Calculations on the gas-phase dissociative ionization e⁻ + Hf(vinyl)Cl3 → HfCl3⁺ + C2H3 + 2 e⁻ with CCSD(T)//ωB97X-D3(BJ) (remark: not checked against measurements) yield a thermochemical threshold at 0 K of 11.51 eV.

With LAK on r2SCAN geometries, we obtain for a Ga atom (bonded to 4 O; 3.50 Å from the defect) at an O vacancy holding one H (charge -1; as H on metal; the missing O was bonded to 2 In and 1 Ga; nearest metals In at 1.4 Å, In at 1.8 Å, Ga at 2.3 Å, Zn at 3.4 Å and Zn at 3.4 Å) in amorphous In-Ga-Zn oxide (In:Ga:Zn = 1:3:2) (remark: such values missed their lab check; a learned potential made the glass; metals trap two of the electrons, and in HSE06 such forms are almost never as stable as charge +1) a ⁷¹Ga C_Q of -14.9 MHz.

With r2SCAN+rVV10, we obtain for the 180° DW parallel to (101̄0) in R3c LiNbO₃ (X-oriented 180° domain wall, biaxially strained by -2% transverse to the polar axis) (remark: not checked against measurements) a polarization change from one side of the DW to the other of 174.6 μC/cm2, a normal expansion at the domain wall, δ_⊥ of 1 pm and a largest Bloch-like polar displacement in the wall of 0.000 Å.

With HSE, we obtain for a substitutional Co dopant (CoSi) in c-silicon (charge -2, spin 3/2, about Td symmetry, nucleus: Co with 4 Si at 2.31 Å, part of the defect and with the most spin) (remark: transition-metal guests' couplings missed their lab check; sensitive to the k-mesh; the orbital term is left out, and may be large) a smallest-magnitude principal value of the ⁵⁹Co hyperfine tensor of -63.4 MHz, a ⁵⁹Co HFC principal value A_ii of intermediate magnitude of -63.4 MHz, a cobalt-59 hyperfine interaction tensor eigenvalue of greatest magnitude of -63.4 MHz and a core-polarisation part of A_iso(⁵⁹Co) of -176 MHz.